Calculated properties

DFT-LDA run on ReTe2 (P-1), sheet, 2 layers finished: valence band maximum below the vacuum level = 4.7 eV
HSEsol run on caesium bromide, (101̄0)-cut slab, about 13 Å thick, with Tl for the outermost Cs finished: valence band maximum below the vacuum level = 6.3 eV
DFT-LDA run on ordered In₀.₅Al₀.₅As₀.₅Sb₀.₅(100) slab (Pmn2₁, #31), 10.8 Å film finished: valence band maximum below the vacuum level = 5.2 eV
DFT-LDA run on SnAt₂ (P6₃mc, #186), atomically thin sheet, 1 layer finished: valence band maximum below the vacuum level = 5.8 eV